Computed values

optB88-vdW//r²SCAN+rVV10 run on clean (110) facet of Cu, reaction Ru(tmm)(CO)3 → Ru(CO)3* + tmm* (Ru(tmm)(CO)3 = tricarbonyl(trimethylenemethane)ruthenium) at a full inhibitor layer of aniline (bound by aniline → C6H6N* + ½ H2; 3.7 per nm²), slab cell with a surface area of 1.08 nm² (remark: not checked against measurements; a surface atom is drawn up, over an unknown barrier; from a constrained structure, not a true saddle) finished: energy of the transition state with respect to the separated reactants = 3.41 eV, E_TS − E_IS, with the adsorbed state as initial state (IS) = 4.17 eV, transition-state destabilization by the inhibitor (positive if raised), inhibited minus uninhibited surface at their respective best sites = 5.17 eV
r²SCAN+rVV10 run on bare TiN(100), reaction Mo(CO)6 → Mo(CO)5* + CO* at a full inhibitor layer of 2,2,6,6-tetramethyl-3,5-heptanedione (enol) (bound by Hthd → C11H19O2* + ½ H2; 1.7 per nm²), 1.78 nm² cell (remark: not checked against measurements; an unconfirmed saddle) finished: energy of the transition state with respect to the separated reactants = 0.02 eV, transition-state destabilization by the inhibitor (positive if raised), inhibited minus uninhibited surface at their respective best sites = 1.11 eV
transition-state theory on rev-vdW-DF2//r²SCAN+rVV10 run on clean (0001) facet of Ru, reaction Ru(tmm)(CO)3 → Ru(tmm)(CO)2* + CO* (Ru(tmm)(CO)3 = tricarbonyl(trimethylenemethane)ruthenium) at a full inhibitor layer of (3-aminopropyl)triethoxysilane (bound by APTES → SiC9H22NO3* + ½ H2; 1.3 per nm²), less one molecule per cell,, 10 Pa gas pressure, 1.57 nm² cell (remark: not checked against measurements; from a constrained structure, not a true saddle; with estimated vibrations) finished: log10 of the back-reaction rate constant in s⁻¹ at 250 °C = 11.0, log10 of the reaction probability at 250 °C = 0.0
transition-state theory on rev-vdW-DF2//r²SCAN+rVV10 run on a-SiO₂ slab with 4.1 surface OH per nm², reaction O-H* + MoCl5 → O-MoCl4* + HCl at a full inhibitor layer of phenol (bound by phenol + OH* → C6H5O* + H2O; 4.1 per nm²), less one molecule per cell,, 10 Pa gas pressure, 1.45 nm² cell (remark: not checked against measurements; one patch of a glass that a learned potential made; the slab has a lower form; with estimated vibrations) finished: log₁₀ of the net reaction rate per surface site (s⁻¹) at 250 °C, side reactions ignored = -17.9, log₁₀ of the net reaction rate per surface site (s⁻¹) at 400 °C, side reactions ignored = -14.0, log₁₀ of the net reaction rate per surface site (s⁻¹) at 550 °C, side reactions ignored = -11.5